Computed values

Within SevenNet-0 (machine-learned potential), BaZn3Si (No. 129) (remark: doubtful: it relaxed to a cell whose proportions differ from the given one's by over 8%) is found to have a ΔH_f of -0.2 eV/atom.
NbW2Se2Te4 (No. 156) was studied in DFT-HSE06, where its theoretical band gap equals 0.0 eV.
Within DFT (LDA), CdTiO3 (No. 26) (remark: doubtful: it includes the strain energy of another functional's geometry) is found to have a ΔH_f of -2.5 eV/atom. In experiments on CdTiO3 (α), the formation enthalpy is -294.42 kcal/mol, or -2.5535 eV/atom (298 K).
AgCuHgGeS4 (I-4) was studied in PET-MAD-S 1.6 (machine-learned potential), where its ΔH_f equals -0.4 eV/atom.